First-principles data

compound & symmetry & theory & compression modulus [GPa] \\
\hline
KAl$_{2}$Sb$_{2}$O$_{6}$F & #155 & DFT-r2SCAN & 31 \\
Bi$_{2}$Mg$_{8}$Te$_{5}$ & #156 & r2SCAN+rVV10 & 37 \\